DFT results

With MACE-MPA-0 (machine-learned potential), we obtain for RuNiCu5Al (space group Pmm2, no. 25) a volume per atom of 12 Å3/atom.

With vdW-DF-C09, we obtain for Mn2Ir5Rh5 (space group Pmmm) a magnetic moment of 0.3 μ_B/atom.